DFT results

We ran HSE06 on a neutral oxygen vacancy defect (Vac_O) (2-fold site) in NiBi2PtO6 [R3] (30-atom cell, μ_i = μ_i(pure element)) and found that its formation energy is 2.2 eV. When a (100)-oriented rutile RuO2 surface (film 6.7 angstroms in thickness) is calculated with PET-OMAD-S (machine-learned potential), the surface energy is 1.7 J/m2. We ran r²SCAN on Pb3Ti2SnO9 [Cm] and found that its formation energy is -2.3 eV/atom. We ran HSE06 on Al2BiSbO8 [Cmmm] and found that its calculated gap between filled and empty levels is 2.108 eV. We ran mTASK on Rb2ZrCl4Br2 [I4/m] (remark: doubtful) and found that its electron effective mass is 3.46 m_e. When a 2D sheet of WMoSSe3 [P21/m] (2 layers thick) is calculated with TM, the hole mass (harmonic mean over directions) is 1.413 m_e. We ran CAM-B3LYP on the neutral sulfur self-interstitial (S_i) in Cd5HgS3Se3 [Cm] (36 atoms/cell) and found that its calculated widest gap near the Fermi level is 4.175 eV and its calculated gap between filled and empty levels is 4.175 eV. When a neutral niobium antisite on the tungsten site (Nb_W) in TiNbWN3 [P3m1] (24-atom cell, μ_i = μ_i(pure element)) is calculated with HSE06 (remark: doubtful: it includes the strain energy of another functional's geometry), the formation energy is -2.2 eV. When B substituting for O (site 1 of 2) in SrNi4O8 [R-3m] (1 in 16) is calculated with HISS, the density of states within about 0.4 eV of the Fermi level is 0.153 states/eV per atom, the spin polarisation near the Fermi level is 100 %, the net spin moment of the cell is 9 μB and the largest spin moment on one atom is 1.534 μB. We ran LDA on a (110)-oriented CoNi3Cu2 surface [P4mm] (film 5.2 angstroms in thickness) and found that its magnetic moment is 0.6 μB/atom. When a (001)-oriented Y2PbTe4 surface [C2/m] (film 20.4 angstroms in thickness) is calculated with HSE06, the ionization potential is 5.8 eV. We ran r²SCAN on chlorine on the oxygen site (Cl_O) in Ba2RuInO6 [Fm-3m] (1 out of 18) (remark: not the ground state) and found that its mean distance from the doped site to its 2 nearest neighbours is 2.363 Å and its change in volume per atom is 3.981 %. When a neutral vanadium vacancy defect (Va_V) in AgVF6 [P42/mcm] (32 atoms/cell) is calculated with DD-PBE0 (remark: doubtful), the calculated widest gap near the Fermi level is 0.790 eV. We ran rVV10 on Hf3TiS8 [R-3m] and found that its formation energy is -1.6 eV/atom. When Sc3PdSn2 [P4/mmm] is calculated with r²SCAN, the density of states within about 0.4 eV of the Fermi level is 0.750 states/eV per atom, the shear modulus (Hill average) is 27.41 GPa, the Young's modulus (Hill average) is 74.25 GPa, the elastic constant C11 is 122.9 GPa, the elastic constant C12 is 57.47 GPa and the elastic constant C13 is 69.80 GPa. We ran r²SCAN+rVV10 on a sheet of Pt3NiO8 [R-3m] (1 layer) and found that its mean distance to the nearest neighbour is 1.947 Å, its height between the outermost atoms is 1.985 Å and its lattice constant a is 6.049 Å. When a (10-11)-oriented W4Ni9 surface [R-3m] (film 3.9 angstroms in thickness) is calculated with HSE06, the calculated band gap is 0.0 eV. When S substituting for As (8-fold site) in Nb4Rh5As5 [I-4] (1 in 15) is calculated with rev-vdW-DF2 (remark: doubtful: it includes the strain energy of another functional's geometry), the substitution energy is 0.2 eV. We ran PBEsol on Ge substituting for C (site 1 of 8) in NbSi3C4 [Pm] (1 in 16) and found that its substitution energy is 2.9 eV. We ran r²SCAN on indium on the magnesium site (In_Mg) (14-fold site) in Mg4Zn3 [P6/mmm] (1 out of 24) and found that its lattice constant a is 5.146 Å, its lattice constant c is 5.595 Å, its mean distance from the doped site to its 14 nearest neighbours is 3.098 Å and its change in volume per atom is 0.395 %. We ran optB86b-vdW on silicon on the gallium site (Si_Ga) (site 1 of 4) in Mg2Ga9Al [P4/mmm] (1 out of 18) and found that its density of states within about 0.4 eV of the Fermi level is 0.386 states/eV per atom. We ran AM05 on a (11-20)-oriented LuCuO2 surface [R-3m] (film 5.1 angstroms in thickness) and found that its electron affinity is 2.0 eV. We ran MS-PBEl on the neutral nitrogen self-interstitial (N_i) in WAlN2 [P3m1] (32 atoms/cell) and found that its density of states within about 0.4 eV of the Fermi level is 0.198 states/eV per atom. We ran LDA on Mg3ZnAg2F10 [Cm] and found that its energy of mixing from Mg2AgF5 and Zn2AgF5 in the Cmcm structure is 0.058 meV/atom.